* MoSeTe [P-3m1]: DFT-LDA volume 21.8 Å³ per atom
* trigonal C1 Si3 Sn2 [P3m1, trigonal], (0001)-plane biaxial strain: +4.5%: AM05 theoretical band gap 0.00 eV
* Mg2SnSiO6 [R3]: rigid-ion Morse (force field) (remark: without LO-TO splitting) highest zone-center phonon 830 cm⁻¹
* K2S3 [Cmc21], -1.5% biaxial strain in the (001) plane: HSE06@PBE theoretical smallest direct gap 2.341 eV